Calculated properties

crystal, space group, functional, remark, decomposition energy (negative if stable) [meV/atom]
BaO₄Sn₃, P6̄2c, r2SCAN+rVV10, with spin-orbit coupling, 51